Calculated properties

| Formula | Symmetry | Method | Calculated density [g/cc] | Mean distance to the closest neighbouring atom [Å] | Cell parameter a [Å] | Lattice parameter c [Å] | As-site bond length averaged over the 12 nearest neighbours [Å] | measured |
|---|---|---|---|---|---|---|---|---|
| rhombohedral AlAs | R-3m, rhombohedral | DFT-r2SCAN | 4.650 | 2.630 | 3.719 | 9.117 | 3.174 | AlAs (F-43m): density 3.7 g/cm³ |